1. barium-doped Hf0.5Zr0.5O2 in the polar Pca2_1 phase, Ba on 6.25% of cation sites with compensating V_O on 3.12% of O sites, clamped to the polar phase's (111) plane at +2% biaxial strain, in its own lowest orientation, one quasi-random Hf15Zr15Ba2O62 cell: PBEsol (remark: not checked against measurements; the best-oriented polar phase is strongly distorted) shortest lattice parameter of the pseudocubic cell 5.080 Å, intermediate-length cell edge in the pseudocubic setting 5.153 Å, maximum pseudocubic lattice parameter 5.277 Å
2. a free-standing (111) film of 6 cation layers cut from polar orthorhombic (Pca21) ZrO2, polar axis c, with 1 × (OH⁻ added on the positive face and H⁺ added on the negative face), doped with 2 Y for Zr and 1 O vacancy per 46 Å² cell, dopants in the middle layers: one-shot HSE06 on r2SCAN+rVV10 orbitals and geometries (remark: not checked against measurements) energy to dissolve bixbyite Y2O3 in the host and precipitate monoclinic ZrO2 0.215 eV per Y
3. diamond cubic Si, Re at an interstitial site (Re(i)), charge 0, spin 1/2, about D2 symmetry, nucleus: Si with 4 Si at 2.35 to 2.36 Å, 4.5 Å from the atom with the most spin, mean of 4 alike, the higher in axial coupling's size of 2 such: r2SCAN on HSE06 geometries Voronoi spin population of the atom 0.008 electrons
4. In2O3 (amorphous), In atom (bonded to 6 O; 2.89 Å from the defect) at interstitial H (charge -1; as a hydroxyl; nearest metals In at 2.6 Å, In at 2.7 Å, In at 2.7 Å, In at 2.9 Å and In at 2.9 Å): LAK on r2SCAN geometries (remark: such values missed their lab check, which had only other elements; a learned potential made the glass; metals trap two of the electrons, and in HSE06 such forms are almost never as stable as charge +1; includes a lasting rearrangement of the glass) ¹¹⁵In quadrupolar coupling constant C_Q -248 MHz
5. Ge(100)-(2×1), with one H on each dimer atom, etch step (*Ge)2(*GeH)Ge(OCH3) + HF(g) → (*Ge)2GeF(OCH3) + *GeH2 (HF breaking the Ge-Ge dimer bond), 1.28 nm² cell: transition-state theory on RPBE//r2SCAN+rVV10 (remark: r2SCAN+rVV10 missed its lab check on barriers) log₁₀[r(1 Torr, 25 °C)/s⁻¹] for reaction from the gas phase (r per free site) -16.3, log₁₀[r(1 Torr, 250 °C)/s⁻¹] for reaction from the gas phase (r per free site) -7.9, log₁₀[r(1 Torr, 600 °C)/s⁻¹] for reaction from the gas phase (r per free site) -3.3, log10(k/s⁻¹) for barrier crossing from the adsorbed state at 25 °C -10.7, log10(k/s⁻¹) for barrier crossing from the adsorbed state at 250 °C -0.5
6. Al4Sb3As (P-43m), Ni dopant on an Al site (Ni(Al)), an ordered alloy, in the growth that favours it most, with chemical potentials relative to the elements of -0.86 eV for Ni and -0.48 eV for Al: r2SCAN+rVV10 with HSE06 band edges (remark: the defect may not keep this charge in a larger cell; not checked against measurements) E_form at the VBM (q = +2) 3.09 eV
7. amorphous InGaZnO_x (In/Ga/Zn molar ratio 2/3/1), In atom (with a share of the trapped electrons; neighbours O at 2.12, 2.12, 2.13 and 2.16 Å; nearest metal Ga at 3.07 Å; 2.04 Å from the defect) at an O vacancy (charge 0; the missing O was bonded to 2 In and 2 Ga; nearest metals Ga at 1.6 Å, In at 2.0 Å, In at 2.2 Å, Ga at 2.2 Å and Zn at 3.5 Å): LAK on r2SCAN geometries (remark: such values missed their lab check, which had only other elements; a learned potential made the glass) ¹¹⁵In quadrupolar coupling constant C_Q -155 MHz, quadrupolar asymmetry 0.67
8. bare (111)-oriented iridium surface, ordered monolayer of the alcohol C4H10O (R-OH → RO* + ½ H2, R = butyl), 4.49 molecules per nm², 2 per cell: rev-vdW-DF2 (remark: this kind of calculation missed its lab check) coating thickness t (highest atom of the surface before coating to highest atom of the monolayer, H ignored) 5.7 Å
9. a-In-Zn-O (cation ratio In:Zn = 2:1), O atom (bonded to 3 In and 1 Zn at 2.01 to 2.23 Å), defect-free, quenched sample 4: r2SCAN (remark: such values missed their lab check; a learned potential made the glass) oxygen-17 quadrupolar coupling C_Q 2.26 MHz, quadrupolar asymmetry 0.15
10. (110) facet of MgF2, ligand transfer F* + Zn(CH3)2 → CH3* + ZnF(CH3), which hands CH3 to a top Mg atom (originally bonded to 5 F), 1.58 nm² cell: r2SCAN+rVV10 (remark: the ligand ends on another atom) C-Mg separation in the product between the intended bonding partners 3.80 Å
11. rhombohedral NbLiO3 (R3c), Re dopant on a Nb site (Re(Nb)): HSE06 nearest-neighbour Re–O distance, charge state +2 1.76 Å, Re off-site displacement, q = +2 0.08 Å, nearest-neighbour Re–O distance, charge state +1 1.76 Å, Re off-site displacement, q = +1 0.08 Å, nearest-neighbour Re–O distance, charge state 0 1.86 Å, Re off-site displacement, q = 0 0.10 Å
12. SiH3SiH2–H bond-breaking step Si2H6* → SiH3SiH2* + H* on Si-terminated t-WSi2(112) with 4.8 CH3 nm⁻² preadsorbed, 1.24 nm² cell: harmonic transition-state theory on RPBE//rev-vdW-DF2 (remark: the reactant is unbound in this method, so this means little) base-10 logarithm of the forward reaction rate constant in s⁻¹ at 200 °C -4.0, base-10 logarithm of the forward reaction rate constant in s⁻¹ at 300 °C -1.4, base-10 logarithm of the forward reaction rate constant in s⁻¹ at 400 °C 0.4
13. cubic GaSb, pair made of a Be dopant on a Ga site and a Sb vacancy (Be(Ga)–V(Sb)), charge +2, C3v symmetry, local vibrational mode: the highest of 2, 2-fold degenerate: r2SCAN fractional contribution of the defect's beryllium atom to the kinetic energy of the mode 0.95
14. zinc-blende AlAs (F-43m), Ti on Al's site, net spin 0 μB at charge +1 and 1 μB at charge 0: DD-r2SCAN mass-weighted structural difference ΔQ = (Σ m_i ΔR_i²)^½ between charge states +1 and 0 1.36 amu^½ Å, ΔR_max between charge states +1 and 0 0.06 Å
15. short-circuited HfN(111)/ZnO(0001)/HfN(111) capacitor with a wurtzite film and N-terminated electrodes, 8 cation planes thick, rock-salt HfN strained to fit the film, abrupt single-domain model, planes counted from the interface that the polarization points away from: r2SCAN+rVV10 (remark: not checked against measurements; an electrode reconstructed) local density of states at the Fermi energy in cation plane 7 0.0016 per eV per cation, local density of states at the Fermi energy in cation plane 8 0.0031 per eV per cation
16. near-interface V_Si in the HfO2/SiO2/Si(001) gate stack, 7.2 Å into the Si from interface 1, the upper (001) face of Si against SiO2, at a site bonded to 4 Si, Fermi level at the VBM of Si, against Si: r2SCAN (remark: one site in one model; not checked against measurements) E_form(q = -2) 5.04 eV
17. substitutional Rh at a top-layer Si site of Ni/Si-terminated NiSi(010), axes b < a < c: rev-vdW-DF2 perpendicular height of rhodium measured from the outermost atoms of the clean surface 0.21 Å, Δr(Rh) relative to the lattice site 0.46 Å, closest rhodium–silicon contact distance 2.41 Å, closest rhodium–nickel contact distance 2.51 Å, partial charge on Rh from Bader analysis -0.43 e, maximal displacement magnitude among host atoms 0.40 Å
18. a Si dangling bond (backed by one Ge, one O and one Si) with added Cl near the interface of SiO2 on Si0.5Ge0.5(001) strained to Si, 0.7 Å into the Si0.5Ge0.5 from interface 2: r2SCAN (remark: one site in one model; the site was built around H, so may be tight; a lower structure may be missing; not checked against measurements) chlorine binding energy (positive when bound, relative to the free atom) for a charge-conserving reaction at q = 0 2.83 eV, E_bind(Cl) (relative to the isolated atom, ε_F at the VBM of Si0.5Ge0.5, positive if exothermic) 2.83 eV, chlorine binding energy referenced to the isolated atom (Fermi energy at the center of the Si0.5Ge0.5 bandgap, positive if favorable) 2.83 eV, chlorine binding energy referenced to the isolated atom in the n-type limit (Fermi energy at the CBM of Si0.5Ge0.5, positive if favorable) 2.83 eV
19. F-terminated α-Al2O3(0001) (15.3 F/nm²), ligand transfer F* + B(CH3)3 → CH3* + BF(CH3)2, which hands CH3 to a top Al atom (originally bonded to 3 O and 3 F), 1.37 nm² cell: RPBE//r2SCAN+rVV10 (remark: r2SCAN+rVV10 missed its lab check on barriers; a surface atom is also pulled from its site) activation barrier relative to the adsorbed state 2.18 eV, apparent activation barrier relative to the separated reactants 2.40 eV, reverse activation barrier relative to the adsorbed products 0.55 eV
20. a-SiO2/β-Ga2O3(-201), O atom (bonded to 1 H at 0.96 Å and 3 Ga at 1.98 to 2.14 Å; bonded to the added H; 1.3 Å into the β-Ga2O3 from the interface) at interstitial H (charge +1; 0.3 Å into the β-Ga2O3 from the interface) in a stack: PBEsol ΔSCF on HSE06 geometries (remark: atoms' shifts narrowly missed their lab check; one small model of the interface; a lower structure may be missing) O 1s CLS vs. the mean O 1s line in pristine β-Ga2O3 2.02 eV, initial-state part of the O 1s shift (relative to the mean line inside the β-Ga2O3 without the defect) 1.29 eV, final-state (screening) part of the O 1s shift (relative to the mean line inside the β-Ga2O3 without the defect) 0.73 eV
21. 4H-SiC (P63mc), Cl on C's site next to vanadium (V, which isn't a vacancy) on Si's site, on the quasi-cubic site of C and the quasi-cubic site of Si, net spin 2 μB at charge +2 and 3 μB at charge +1: HSE06 (remark: the spin is unsure; such energies were too low in their lab check) classical (Franck-Condon) emission energy for radiative electron capture at charge +2 0.61 eV, vertical optical ionization energy, electron to the conduction band, initial charge state +1 1.53 eV, vertical transition energy for radiative hole capture, initial charge state +1 1.61 eV, vertical optical transition energy for hole ionization at q = +2 2.53 eV
22. Al2O3 on In0.5Ga0.5As(110), As atom (bonded to 1 Si at 2.42 Å, 1 Ga at 2.48 Å and 1 In at 2.67 Å; bonded to the added Si; 0.5 Å into the In0.5Ga0.5As from the interface) at a Ga dangling bond (backed by three As) with Si in place of the Ga (charge +1; spin moment 1 μB; 1.0 Å into the In0.5Ga0.5As from the interface) in a stack: PBEsol ΔSCF on HSE06 geometries (remark: atoms' shifts narrowly missed their lab check; one small model of the interface; the alloy is an ordered stand-in; the mean of any spin-split line) As 3d core-level shift relative to the mean binding energy inside defect-free In0.5Ga0.5As 0.26 eV
23. rutile TiO2 with 1 B for Ti and 1 interstitial H in 16 formula units, lowest arrangement found, stress-free, space group P1, the ideal rutile cell's axes a ≤ b: r2SCAN+rVV10 (remark: not checked against measurements; the rutile cell can't hold a distortion that may lower it) unit-cell dimension a 4.580 Å, cell length b 4.628 Å, c-axis lattice constant 2.934 Å, formula unit volume V_fu 31.09 Å3, largest deviation of α, β or γ from 90° 0.2 degrees
24. H2O_ads + O_ads → 2 OH_ads over Ni2Al3(10-11) with Al termination: harmonic transition-state theory on RPBE//rev-vdW-DF2 log10 of the forward rate coefficient in s⁻¹ per surface site at 200 °C, for unit coverages of the reactants 10.0, log10 of the forward rate coefficient in s⁻¹ per surface site at 300 °C, for unit coverages of the reactants 10.3, log10 of the forward rate coefficient in s⁻¹ per surface site at 400 °C, for unit coverages of the reactants 10.5, log10 of the reverse rate constant in s⁻¹ at 300 °C, per site at unit coverages 3.5